orthorhombic Ga2Al2PAs3 (Amm2, orthorhombic) was studied in r2SCAN, where its heat of formation equals -0.6 eV/atom.
orthorhombic BeHg2ZnTe4 (Pmm2, orthorhombic) was studied in r2SCAN, where its orientationally averaged effective hole mass (harmonic average) equals 0.152 mₑ.
orthorhombic ZrTiTa2Mo6 (Amm2, orthorhombic) was studied in PBEsol, where its lowest zone-center optical phonon frequency (negative if imaginary) equals 76.40 cm⁻¹.
Within PBEsol, hexagonal SrCuGe (P63/mmc, hexagonal) is found to have a ρλ along the c-axis of 81.57 10⁻¹⁶ Ω m².
Within PET-OMat-S (machine-learned potential), cubic Co2GaGe (Fm-3m, cubic) is found to have a heat of formation of -0.2 eV/atom.
Within HSE06, orthorhombic Hf2InGa (Amm2, orthorhombic) (remark: doubtful: it includes the strain energy of another functional's geometry) is found to have a heat of formation of -0.3 eV/atom.
Ba6S5 (C2/m) was studied in PET-MAD-S 1.6+D3(BJ) (machine-learned potential), where its volume per atom equals 35 Å3/atom.
Within PBEsol, MnPt3O6 (Cmmm) (remark: not the ground state) is found to have a net spin moment of 0.5 Bohr magnetons per atom.
TiPt2Cu (I4/mmm) was studied in EAM (force field), where its volume per atom equals 14 Å3/atom.
Within TASK, PtCl3I (C2/m) (+2.4% biaxial strain in the (001) plane) is found to have a theoretical lowest direct bandgap of 0.748 eV.
defect stannite ZnGa2Se4 was studied in MACE-MPA-0 (machine-learned potential), where its heat of formation equals -0.6 eV/atom.
Within TM, NbIr3Si4 (R3) is found to have a N(E) within ~0.2 eV of E_F of 0.418 states/eV per atom.